copper chromate (021) (Pnma, #62) by r2SCAN+U+rVV10 => E_surf 0.58 J/m^2